Computed values

r²SCAN-D4//PBE0-D3(BJ) run on gas-phase reaction ZnH(SiH3) → Zn + SiH4 (remark: not checked against measurements) finished: reaction enthalpy at 298 K = 16.2 kJ/mol